Simulation summary

r²SCAN+rVV10 gives tricarbonyl(1,3-cyclohexadiene)ruthenium adsorbed on Ru(0001), with a full layer of H in fcc hollows (non-dissociative adsorption, θ = 0.99 nm⁻²) (remark: not checked against measurements) an E_ads (negative for stable adsorption) of -0.68 eV. HSE06-D3//r²SCAN+rVV10 gives AlEt3 adsorbed on hydroxylated anatase TiO2(001), with 4.7 terminal OH per nm² (non-dissociative adsorption, θ = 0.78 nm⁻²) (remark: not checked against measurements; the real surface's reconstruction is left out; counts from the monomer, though the vapour can be largely dimers) an E_ads (negative for stable adsorption) of -1.59 eV. rev-vdW-DF2//r²SCAN+rVV10 gives BiMe3 adsorbed on hydroxylated α-Al2O3(0001), with 15.3 bridging OH per nm² (coverage 0.73 per nm², intact) (remark: not checked against measurements) an E_ads (negative for stable adsorption) of -0.43 eV. rev-vdW-DF2 predicts that Al(C2H5)2(acac) on IrAl(110) terminated by both Al and Ir (acac: acetylacetonate) (remark: this method missed its lab check; a bond is so stretched that an adsorbate may be little more than its pieces) has an adsorption energy (negative values indicate binding) of -1.98 eV and a formation energy relative to Al(s), CH4(g), H2O(g) and H2(g) of 4.25 eV. rev-vdW-DF2//r²SCAN+rVV10 predicts that RuCp2 adsorbed on hydroxylated monoclinic ZrO2(-111), with 4.5 bridging OH per nm² (non-dissociative adsorption, θ = 0.75 nm⁻²) (remark: not checked against measurements) has an E_ads (negative for stable adsorption) of -0.69 eV. r²SCAN+rVV10 predicts that SF4/Cu(111), clean surface (non-dissociative adsorption, θ = 1.14 nm⁻²) (remark: this method missed its lab check) has an E_ads (negative for stable adsorption) of -0.45 eV. RPBE//rev-vdW-DF2 predicts that PF3 on Mo(110) (remark: the same calculation in rev-vdW-DF2 missed its lab check) has an adsorption energy (negative values indicate binding) of -0.92 eV and an energy of formation from HF(g), PH3(g) and H2(g) of -1.94 eV. RPBE-D3//r²SCAN+rVV10 predicts that CH2F2 adsorbed on hydroxylated monoclinic HfO2(-111), with 2.3 terminal OH and 2.3 bridging OH per nm² (coverage 0.76 per nm², intact) (remark: not checked against measurements) has an E_ads (negative for stable adsorption) of -0.49 eV. HSE06-D3//r²SCAN+rVV10 predicts that EtSH adsorbed on amorphous SiO2 with 4.1 OH per nm² (coverage 0.69 per nm², intact) (remark: the same calculation in r2SCAN+rVV10 missed its lab check; one small patch, and a learned potential made the glass; the surface is metastable, as it has a lower form) has an E_ads (negative for stable adsorption) of -0.82 eV. r²SCAN+rVV10//rev-vdW-DF2 predicts that AlCpCl2 adsorbed on Al-terminated Al3Ti(110) (remark: the same calculation in rev-vdW-DF2 missed its lab check) has an adsorption energy (negative values indicate binding) of -2.14 eV and a formation energy relative to Al(s), CH4(g), HCl(g) and H2(g) of 2.08 eV. RPA+rSE@PBEsol//r²SCAN+rVV10 gives ZrCl4 on a free-standing MoS2 monolayer (non-dissociative adsorption, θ = 0.72 nm⁻²) (remark: not checked against measurements) an E_ads (negative for stable adsorption) of -0.47 eV. r²SCAN+rVV10//rev-vdW-DF2 predicts that BH2OC(CH3)(CHC(CH3)(O)) on Co(0001) (remark: the same calculation in rev-vdW-DF2 missed its lab check) has an adsorption energy (negative values indicate binding) of -1.91 eV and an E_f (vs. BH3(g), H2O(g), CH4(g), H2(g)) of 2.35 eV. rev-vdW-DF2//r²SCAN+rVV10 gives CoCp(CO)2 adsorbed on Ge(100)-(2×1), with one H on each dimer atom (non-dissociative adsorption, θ = 0.78 nm⁻²) (remark: not checked against measurements) an E_ads (negative for stable adsorption) of -0.38 eV. rev-vdW-DF2 predicts that MoOCl3 adspecies on the Si termination of Mo5Si3(110) (remark: this method missed its lab check; a bond is so stretched that an adsorbate may be little more than its pieces) has an adsorption energy (negative values indicate binding) of -3.43 eV and a formation energy relative to Mo(s), HCl(g), H2O(g) and H2(g) of -3.85 eV. RPBE-D3//r²SCAN+rVV10 predicts that MoO2Cl2 on the unpassivated (111) face of bixbyite-phase In2O3 (non-dissociative adsorption, θ = 0.56 nm⁻²) (remark: not checked against measurements; at best metastable, as a reacted form is lower in r2SCAN+rVV10) has an E_ads (negative for stable adsorption) of -1.42 eV. r²SCAN+rVV10//rev-vdW-DF2 predicts that atomic Cl adsorbed on Si-terminated CoSi2(111) precovered with 2.0 Co(Cp) per nm² (supercell area of 1.49 nm²) (remark: the same calculation in rev-vdW-DF2 missed its lab check on clean surfaces) has an adsorption energy (negative values indicate binding) of -3.69 eV. HSE06-D3//r²SCAN+rVV10 gives SiCl4 adsorbed on fluorinated β-Ga2O3(010) with 2.9 terminal and 8.7 bridging F per nm² (non-dissociative adsorption, θ = 0.73 nm⁻²) (remark: not checked against measurements; the surface is metastable, as it has a lower form; at best metastable, as a reacted form is lower in r2SCAN+rVV10) an E_ads (negative for stable adsorption) of -0.72 eV. optB88-vdW//rev-vdW-DF2 predicts that AlH2(Me-amd) on NiAl(110) terminated by both Al and Ni (Me-amd: N,N'-dimethylacetamidinate) (remark: the same calculation in rev-vdW-DF2 missed its lab check) has an adsorption energy (negative values indicate binding) of -2.04 eV and a formation energy relative to Al(s), CH4(g), NH3(g) and H2(g) of 1.79 eV. rev-vdW-DF2//r²SCAN+rVV10 predicts that TMA on the clean Cu2O(111) surface (non-dissociative adsorption, θ = 0.81 nm⁻²) (remark: not checked against measurements; counts from the monomer, though the vapour can be largely dimers; at best metastable, as a reacted form is lower in r2SCAN+rVV10) has an E_ads (negative for stable adsorption) of -2.08 eV. ωB97M-V//r²SCAN+rVV10 predicts that SiMe3(OH) adsorbed on Si(100)-(2×1), with one H on each dimer atom (non-dissociative adsorption, θ = 0.85 nm⁻²) (remark: not checked against measurements) has an E_ads (negative for stable adsorption) of -0.46 eV. r²SCAN+rVV10 predicts that acetic acid adsorbed on Si0.5Ge0.5(100)-(2×1), with one Cl on each dimer atom (non-dissociative adsorption, θ = 0.82 nm⁻²) (remark: not checked against measurements; one random arrangement of the alloy) has an E_ads (negative for stable adsorption) of -0.47 eV. r²SCAN+rVV10 gives MgCp2 adsorbed on bare W(110) (non-dissociative adsorption, θ = 0.88 nm⁻²) (remark: this method missed its lab check; partly dissociated, with a bond stretched by over 18%) an E_ads (negative for stable adsorption) of -3.01 eV. rev-vdW-DF2//r²SCAN+rVV10 predicts that H2S adsorbed on fluorinated hexagonal La2O3(0001), with 15.0 F per nm² (coverage 0.83 per nm², intact) (remark: not checked against measurements; one of several forms of this termination; the surface is metastable, as it has a lower form) has an E_ads (negative for stable adsorption) of -0.45 eV. rev-vdW-DF2 predicts that Rh(acac)3 on Rh(111) with 10.2 preadsorbed Si atoms per nm² (1.57 nm² cell, acac: acetylacetonate) (remark: this method missed its lab check on clean surfaces) has an adsorption energy (negative values indicate binding) of -1.95 eV and a change in adsorption energy relative to the clean surface (positive = weaker binding) of 0.49 eV.